* saddle point for the gas-phase WO(CH3)2F2 + Al(CH3)3 → WO(CH3)3F + Al(CH3)2F ligand-exchange reaction, step 2 of 2 on the singlet surface: ωB97X-D3(BJ) Al-F distance (bond that the reaction forms) 1.71 Å, Al-F Mayer bond order (bond that the reaction forms) 0.84
* exit-channel complex of the gas-phase InH2F + AlH3 → InH3 + AlH2F ligand exchange, multiplicity = 1: ωB97X-D3(BJ) Al-F distance (bond that the reaction forms) 1.66 Å, Al-F Mayer bond order (bond that the reaction forms) 1.06
* product-side complex of the vapor-phase ligand exchange IrF6 + Al(N(CH3)2)3 → Ir(N(CH3)2)F5 + Al(N(CH3)2)2F, multiplicity = 4: ωB97X-D3(BJ) (remark: spin-contaminated) Al-F distance (bond that the reaction forms) 1.71 Å, Al-F Mayer bond order (bond that the reaction forms) 1.07
* pre-reaction complex of the gas-phase ligand exchange SiF(CH3)3 + Al(CH3)3 → Si(CH3)4 + Al(CH3)2F, multiplicity = 1: ωB97X-D3(BJ) Al-F distance (bond that the reaction forms) 2.04 Å, Al-F Mayer bond order (bond that the reaction forms) 0.29